DFT results

crystal	system	method	remark	O 1s binding energy shift in the initial-state approximation, relative to the O mean in the pristine film [eV]	initial-state ΔBE(O 1s) vs. the same atom without the defect [eV]
amorphous oxide of In and Zn in the atomic ratio 1:5	O atom (neighbours Zn at 1.91 Å (which has 4 O), Zn at 1.98 Å (5 O), Zn at 2.05 Å (5 O), In at 2.21 Å (6 O); 3.62 Å from the defect) at an O vacancy holding two H (charge 0; as two H on metals; the missing O was bonded to 2 In and 2 Zn; nearest metals Zn at 1.9 Å, In at 2.2 Å, In at 2.5 Å, Zn at 2.7 Å and Zn at 3.6 Å)	r²SCAN	not checked against measurements; a learned potential made the glass; with the core hole its sign may differ	-0.47	-0.48
amorphous oxide of In and Zn in the atomic ratio 2:1	O atom (bonded to 3 In; 3.64 Å from the defect) at interstitial H (charge +1; as a hydroxyl; nearest metals Zn at 2.4 Å, In at 2.6 Å, In at 2.8 Å, In at 2.9 Å and In at 3.0 Å)	r²SCAN	not checked against measurements; a learned potential made the glass; the structure isn't a minimum in HSE06; without the cell's charged background, about 0.2 eV higher per unit of positive charge; with the core hole its sign may differ	-0.03	-0.11
Ga2O3 in the amorphous state	O atom (bonded to 3 Ga; 2.50 Å from the defect) at interstitial H (charge -1; as a hydroxyl; nearest metals Ga at 2.3 Å, Ga at 2.5 Å, Ga at 2.7 Å, Ga at 2.8 Å and Ga at 3.0 Å)	r²SCAN	not checked against measurements; a learned potential made the glass; metals trap two of the electrons; includes a lasting rearrangement of the glass; without the cell's charged background, about 0.2 eV higher per unit of positive charge; with the core hole its sign may differ	-0.46	0.27
amorphous In-Ga-Zn oxide (In:Ga:Zn = 2:1:2)	O atom (bonded to 1 In, 1 Ga and 2 Zn; to 1 Ga and 2 Zn without the defect; 2.96 Å from the defect) at an O vacancy holding two H (charge +2; as one H on metal and a hydroxyl; the missing O was bonded to 1 In, 1 Ga and 1 Zn; nearest metals Ga at 1.7 Å, In at 2.3 Å, Zn at 2.4 Å, In at 3.3 Å and Zn at 3.4 Å)	r²SCAN	not checked against measurements; a learned potential made the glass; without the cell's charged background, about 0.2 eV higher per unit of positive charge; with the core hole its sign may differ	0.22	0.29
amorphous In-Ga-Zn oxide (In:Ga:Zn = 2:3:1)	O atom (neighbours Ga at 1.86 Å (which has 4 O), Ga at 1.91 Å (4 O), In at 2.11 Å (5 O); 3.36 Å from the defect) at an O vacancy holding one H (charge +1; as H on metal; the missing O was bonded to 1 In and 2 Ga; nearest metals Ga at 1.8 Å, In at 1.9 Å, Ga at 2.8 Å, Ga at 3.3 Å and Ga at 3.4 Å)	r²SCAN	not checked against measurements; a learned potential made the glass; without the cell's charged background, about 0.2 eV higher per unit of positive charge; with the core hole its sign may differ	0.10	0.23
amorphous oxide of Ga and Zn in the atomic ratio 1:5	O atom (bonded to 4 Zn; 3.52 Å from the defect) at interstitial H (charge +1; as a hydroxyl; nearest metals Zn at 2.4 Å, Zn at 2.5 Å, Zn at 2.6 Å, Zn at 2.8 Å and Zn at 2.8 Å)	r²SCAN	not checked against measurements; a learned potential made the glass; without the cell's charged background, about 0.2 eV higher per unit of positive charge; with the core hole its sign may differ	0.06	0.02
amorphous InGaZnO4	O atom (bonded to 3 In and 1 Zn; 3.81 Å from the defect) at an O vacancy holding one H (charge -1; as H on metal; the missing O was bonded to 1 In, 1 Ga and 1 Zn; nearest metals Zn at 1.7 Å, In at 1.9 Å, Ga at 2.3 Å, Ga at 2.6 Å and Ga at 3.1 Å)	r²SCAN	not checked against measurements; a learned potential made the glass; it may ionize in a larger cell; metals trap two of the electrons, and in HSE06 such forms are almost never as stable as charge +1; without the cell's charged background, about 0.2 eV higher per unit of positive charge; with the core hole its sign may differ	-0.64	-0.16
amorphous In-Ga-Zn oxide (In:Ga:Zn = 1:2:1)	O atom (bonded to 1 Ga and 2 Zn; 3.65 Å from the defect) at an O vacancy holding one H (charge +1; as H on metal; the missing O was bonded to 1 In, 1 Ga and 1 Zn; nearest metals Ga at 1.8 Å, Zn at 2.3 Å, In at 2.6 Å, Ga at 3.2 Å and Zn at 3.3 Å)	r²SCAN	not checked against measurements; a learned potential made the glass; without the cell's charged background, about 0.2 eV higher per unit of positive charge; with the core hole its sign may differ	-0.55	-0.06